First-principles data

Q: What does HISS give for V_O + H near the interface of m-HfO2(001) on amorphous SiO2 (interface 2, 0.8 Å deep in the monoclinic HfO2) (remark: one site in one model; the defect moves or rebonds away from this site; not checked against measurements)?
A: The detachment energy of hydrogen as a free atom, with the charge state staying at +1 is 3.86 eV.